First-principles data

crystal, symmetry, system, theory, work function [eV]
Ca3 Ge2 In3 Rh1, P-62m, "(10-10) surface, 19.0 Å thick", HSE, 3.19